compound  system  theory  remark  distance from the attacked Ti to the leaving O [Å]  distance from the attacked Ti to the molecule's Cl [Å]  distance from the molecule's Cl to the transferred H [Å]  distance from the leaving O to the transferred H [Å]
TiO2 glass  reaction Ti-O + HCl → Ti-Cl + H-O of one molecule with one Ti-O bond, final state of the reaction at one typical site: 2.02 Å bond, attacked Ti with 6 O neighbors, leaving O with 3 Ti neighbors, angles to the bond 101° and 138°  r²SCAN+rVV10  a learned potential made the glass; other bonds change too; the molecule splits at another bond first; the attacked bond doesn't fully break  2.06  2.43  3.67  1.00